{"compound": "Si-I", "system": "hydrogen-tin pair (H_i–Sn_Si), spin magnetic moments of 0 and 1 μB in charge states +1 and 0, respectively, metastable in charge state +1", "method": "HISS", "remark": "one charge is never the lowest (negative U); this method missed its lab check", "(1+/0) level relative to the valence band maximum [eV]": 0.21, "(1+/0) level's depth below the conduction band minimum [eV]": 1.21}
{"compound": "beta-Si3N4", "system": "cerium at the silicon position (Ce_Si)", "method": "DD-RSH-CAM", "remark": "less sure for a partly filled d or f shell; not checked against measurements", "(0/1-) level relative to the valence band maximum [eV]": 3.78, "(0/1-) level's depth below the conduction band minimum [eV]": 3.10}
{"compound": "m-HfO2", "system": "interstitial hafnium (Hf_i), net spin moment: 1 μB for charge +3, 0 μB for charge +2", "method": "DD-r2SCAN", "(3+/2+) level relative to the valence band maximum [eV]": 4.53, "(3+/2+) level's depth below the conduction band minimum [eV]": 2.05}
{"compound": "ferroelectric orthorhombic ZrO2", "system": "cobalt interstitial defect (Co_i)", "method": "DD-RSH-CAM", "remark": "a lower state may be missing; less sure for a partly filled d or f shell; this method missed its lab check", "(0/1-) level relative to the valence band maximum [eV]": 6.07, "(0/1-) level's depth below the conduction band minimum [eV]": 0.40}
{"compound": "tungstenite (WS2)", "space_group": "No. 194", "system": "palladium at the tungsten position (Pd_W)", "method": "DD-RSH-CAM", "remark": "less sure for a partly filled d or f shell; a charge may not be stable", "(1-/2-) level relative to the valence band maximum [eV]": 1.42, "(1-/2-) level's depth below the conduction band minimum [eV]": 0.20}
{"compound": "4H-SiC", "system": "tungsten at the silicon position (W_Si), at a cubic (k) Si lattice site, total spin moment 0 μB in the +2 charge state and 1 μB in the +1 charge state", "method": "r2SCAN meta-GGA", "remark": "this method missed its lab check", "(2+/1+) level relative to the valence band maximum [eV]": 0.76, "(2+/1+) level's depth below the conduction band minimum [eV]": 1.85}
{"compound": "α-Al2O3", "space_group": "R-3c", "system": "Fe on Al's site, net spin 4 μB at charge -1 and 3 μB at charge -2", "method": "DD-r2SCAN", "(1-/2-) level relative to the valence band maximum [eV]": 8.92, "(1-/2-) level's depth below the conduction band minimum [eV]": 1.23}
{"compound": "O_P in free-standing monolayer phosphorene", "method": "rev-vdW-DF2", "remark": "such values missed their lab check", "(1+/0) level relative to the valence band maximum [eV]": -0.24, "(1+/0) level's depth below the conduction band minimum [eV]": 1.02, "ε(+1/0) vs. vacuum [eV]": -5.39, "(0/1-) level relative to the valence band maximum [eV]": 0.66, "(0/1-) level's depth below the conduction band minimum [eV]": 0.12, "ε(0/-1) vs. vacuum [eV]": -4.50}
{"compound": "cristobalite-like GeSe2", "space_group": "No. 122", "system": "carbon at the selenium position (C_Se)", "method": "r2SCAN+rVV10 with HSE06 band edges", "(0/1-) level relative to the valence band maximum [eV]": 0.75, "(0/1-) level's depth below the conduction band minimum [eV]": 1.62, "(1-/2-) level relative to the valence band maximum [eV]": 1.48, "(1-/2-) level's depth below the conduction band minimum [eV]": 0.89}
{"compound": "GaAl7N8", "space_group": "Cm", "system": "Zr on Al's site, an ordered alloy, on the 4b site with 4 N neighbours at a mean 1.89 Å", "method": "DD-RSH-CAM", "remark": "less sure for a partly filled d or f shell; a lower state may be missing; a charge may not be stable; this method missed its lab check", "(0/1-) level relative to the valence band maximum [eV]": 5.78, "(0/1-) level's depth below the conduction band minimum [eV]": 0.21}
{"compound": "monoclinic Ga2O3", "system": "rhenium at the gallium position (Re_Ga), most favourable atomic arrangement for each defect charge", "method": "HSE06 hybrid DFT", "remark": "not checked against measurements", "(2+/1+) level relative to the valence band maximum [eV]": 1.79, "dε(+2/+1)/dP, referenced to the VBM [meV/GPa]": 2, "shift per unit pressure of the (+2/+1) trap depth measured from the conduction band edge, E_C − E_T [meV/GPa]": 45}
{"compound": "CuAu-I ordered In0.5Ga0.5As", "system": "antisite arsenic on the gallium sublattice (As_Ga), atomically ordered alloy, global-minimum geometry for each charge state q", "method": "r2SCAN meta-GGA", "remark": "one charge would lose its carrier to a band; not checked against measurements", "(1+/0) level relative to the valence band maximum [eV]": 0.31, "dε(+1/0)/dP, referenced to the VBM [meV/GPa]": 12, "shift per unit pressure of the (+1/0) trap depth measured from the conduction band edge, E_C − E_T [meV/GPa]": 84}
{"compound": "zinc blende GaSb", "system": "arsenic at the gallium position (As_Ga)", "method": "G0W0@r2SCAN + r2SCAN+rVV10 relaxation energies", "remark": "an unsure finite-size correction; spin-orbit coupling matters here, and is left out; not converged with the cell's size; not checked against measurements", "(1+/0) level relative to the valence band maximum [eV]": 0.47}
{"compound": "BN", "space_group": "F-43m", "system": "Na on B's site", "method": "r2SCAN with HSE06 band edges + a polaron self-interaction correction", "remark": "the host's gap may be too narrow", "(1-/2-) level relative to the valence band maximum [eV]": 2.85, "(1-/2-) level's depth below the conduction band minimum [eV]": 2.94}
{"compound": "Pd on Pt's site beside a vacancy of Se in free-standing monolayer 1T-PtSe2", "method": "r2SCAN+rVV10", "remark": "such values missed their lab check", "(1+/0) level relative to the valence band maximum [eV]": 0.05, "(1+/0) level's depth below the conduction band minimum [eV]": 1.52, "ε(+1/0) vs. vacuum [eV]": -5.90, "(0/1-) level relative to the valence band maximum [eV]": 1.36, "(0/1-) level's depth below the conduction band minimum [eV]": 0.21, "ε(0/-1) vs. vacuum [eV]": -4.59}
{"compound": "F adatom on free-standing monolayer 2H-MoSe2", "method": "r2SCAN+rVV10", "remark": "such values missed their lab check", "(1+/0) level relative to the valence band maximum [eV]": 0.20, "(1+/0) level's depth below the conduction band minimum [eV]": 1.37, "ε(+1/0) vs. vacuum [eV]": -5.38, "(0/1-) level relative to the valence band maximum [eV]": 0.71, "(0/1-) level's depth below the conduction band minimum [eV]": 0.86, "ε(0/-1) vs. vacuum [eV]": -4.87}